Computed values

Formula; Symmetry; Theory; Unscreened plasma frequency [eV]; rms Fermi velocity ⟨v_F²⟩^(1/2) [×10⁵ m/s]; ρλ [×10⁻¹⁶ Ω m²]; Smallest intraband plasma frequency [eV]; Maximum plasma frequency [eV]; ρλ along the most favorable axis [×10⁻¹⁶ Ω m²]
tetragonal Ag2CuGeSe4; I-4, tetragonal; DFT-r2SCAN; 2.35; 2.45; 25.2; 2.24; 2.40; 23.4
orthorhombic Li2La2Ge3; Cmcm, orthorhombic; DFT-r2SCAN; 1.64; 3.85; 75.9; 1.09; 1.90; 57.9